PBEsol gives the point defect Ge_In (site 2 of 2) in In3La9O2 in P-3m1, No. 164 (1 in 6) a density of states within about 0.4 eV of the Fermi level of 1.006 states/eV per atom.
WC gives Sr2BaNa3AsSb2 in Amm2, No. 38 (remark: doubtful: it includes the strain energy of another functional's geometry) an energy of mixing from Na3Ba3AsSb2 and Na3Sr3AsSb2 in the P-62m structure of 1.399 meV/atom.
r2SCAN gives the point defect Ba_Ra in OsYRa2O6 in Fm-3m, No. 225 (1 in 8) (remark: not the ground state) a calculated widest gap near the Fermi level of 0.655 eV and a calculated gap between filled and empty levels of 0.655 eV.
r2SCAN+rVV10 gives PdNi6 in I4/mmm a density of states within about 0.4 eV of the Fermi level of 1.187 states/eV per atom, a spin polarisation near the Fermi level of -73.90 % and a largest spin moment on one atom of 0.842 μB.
MS1 gives the neutral point defect V_Ru (site 1 of 2) in Al7AgPt5Ru2 in Cm, No. 8 (45-atom cell, from the pure elements) (remark: doubtful: it includes the strain energy of another functional's geometry) a formation energy of 0.93 eV.
mBEEF predicts that the neutral point defect V_Ca in TcCaF6 in Fm-3m, No. 225 (32-atom cell) (remark: doubtful: the average over energy may be far from the value at the Fermi level itself, and can even change the other way) has a density of states within about 0.4 eV of the Fermi level of 0.984 states/eV per atom.
r2SCAN+D3(BJ) predicts that a free-standing 2D crystal of NdBr3 in Cmcm, No. 63 (2 layers) has an electron affinity of 6.06 eV.
LDA predicts that the neutral point defect Ti_Mo in MoTi4 in P-1, No. 2 (30-atom cell, Ti-rich) (remark: doubtful: it includes the strain energy of another functional's geometry) has a formation energy of 0.12 eV.
HSE06 gives MnCsF4 in P4/n, No. 85 a lattice constant a of 8.042 Å and a lattice constant c of 6.409 Å. As measured, it has a = 7.944 Å (tetragonal, 298 K, X-ray diffraction).
PBEsol predicts that the (1 0 0) face of Zr2BN in Cmcm, No. 63 (8.3 Å film) has a density of states within about 0.2 eV of the Fermi level of 0.533 states/eV per atom.
PBEsol gives NiFe4Hf in F-43m, No. 216 an elastic constant C44 of 115.3 GPa, a highest zone-centre vibration of the computed cell of 396.0 cm⁻¹, a largest spin moment on one atom of 1.780 μB, an energy of mixing from HfFe5 and HfNi5 in the F-43m structure of 57.98 meV/atom, a Poisson's ratio (Hill average) of 0.280 and a longitudinal speed of sound in a polycrystal of 5.569 km/s.
r2SCAN gives the point defect Ge_Al in AlGdO3 perovskite (1 in 8) (remark: doubtful: it includes the strain energy of another functional's geometry) a substitution energy of 6.83 eV.
HSE03 gives the (1 0 0) face of PbRb2O3 in Pnma, No. 62 (9.1 Å film) an ionization energy of 4.81 eV.
r2SCAN+SOC gives the point defect Li_Hf in HfCo2Si2 in I4/mmm, No. 139 (1 in 5) a substitution energy of 2.09 eV.
LDA predicts that the neutral point defect V_Sc (13-fold site) in Sc8Se in P-62m, No. 189 (27-atom cell, Se-rich) (remark: doubtful: it includes the strain energy of another functional's geometry) has a formation energy of 1.90 eV.
TM predicts that BaMgAu2Zn in I-4m2 has a density of states within about 0.2 eV of the Fermi level of 0.426 states/eV per atom.
r2SCAN predicts that the neutral point defect Ru_Al (site 1 of 2) in Al3Ru8Ti5 in P2/m, No. 10 (32-atom cell) has a density of states within about 0.4 eV of the Fermi level of 0.422 states/eV per atom.
r2SCAN-L predicts that the (110) surface of In2GaAs3 in C2221 (5.7 Å film) (remark: doubtful: it includes the strain energy of another functional's geometry) has a surface energy of 0.68 J/m2.
PET-OMAD-S (machine-learned potential) gives PdMoTiHf in P4mm, No. 99 a formation energy of -0.43 eV/atom.
HSE06 gives the point defect Sn_As (site 1 of 3) in Cu3AuBa2As4 in C222, No. 21 (1 in 12) a substitution energy of 0.42 eV.
r2SCAN predicts that the neutral point defect O_i in Cu7Au5 in C2/m, No. 12 (36-atom cell) has a density of states within about 0.4 eV of the Fermi level of 0.272 states/eV per atom.
r2SCAN predicts that a neutral S vacancy (next to 3 Cr and 1 In) in AuInCr4S8 in F-43m (28-atom cell) has a net spin moment of the cell of 24 μB and a largest spin moment on one atom of 2.972 μB.
PBEsol gives the neutral point defect Li_i in SnGeSiO6 in P312, No. 149 (27-atom cell, from the pure elements) a formation energy of -0.40 eV.
r2SCAN predicts that the point defect Sc_Ti in Ruddlesden–Popper Ti2Sr3O7 (1 in 8) has a lattice constant a of 3.927 Å, a lattice constant c of 20.40 Å, a mean distance from the doped site to its 6 nearest neighbours of 2.051 Å and a change in volume per atom of 1.520 %.
PBEsol predicts that the (1 0 0) face of NiPtFe2 in I4/mmm, No. 139 (7.3 Å film) has a work function of 4.87 eV.
DD-RSH-CAM gives TiI2O7 in Cmc21, No. 36 a calculated widest gap near the Fermi level of 4.526 eV and a calculated gap between filled and empty levels of 4.526 eV.
r2SCAN predicts that Ni5Ti5Ge6 in Pm, No. 6 has a density of states within about 0.4 eV of the Fermi level of 0.637 states/eV per atom.
SCAN gives the point defect Mo_Sn in L12 SnPd3 in Pm-3m, No. 221 (1 in 8) (remark: doubtful: it includes the strain energy of another functional's geometry) a substitution energy of 2.21 eV.
r2SCAN predicts that the (110) surface of Fe2Pt3Ni in P4/mmm (7.6 Å film) has a work function of 4.99 eV.
r2SCAN+rVV10 gives a sheet of MnAlTe4 in P2/m (2 layers) a spin polarisation near the Fermi level of 6.12 % and a largest spin moment on one atom of 3.485 μB.
PBEsol predicts that Al4Cu3Co5Mn4 in P-43m, No. 215 has a net magnetic moment of 1.03 μB/atom.
LDA predicts that the neutral point defect Zn_i in ZnMg3O4 in C2/m, No. 12 (32-atom cell) has a calculated widest gap near the Fermi level of 1.852 eV and a calculated gap between filled and empty levels of 0.775 eV.